Calculated properties

compound  space group  case  method  result
ordered Sn₀.₆Si₀.₄  Imm2  -0.5% uniaxial strain along [010]  SevenNet-l3i5 (machine-learned potential)  energy relative to the unstrained cell 0.132 meV/atom; uniaxial stress, positive in tension -0.289 GPa
delafossite silver aluminum oxide  R3̄m  +1.6% biaxial strain in the (0001) plane, other dimensions held  rVV10  energy relative to the unstrained cell 6.002 meV/atom; mean in-plane stress, positive in tension 5.411 GPa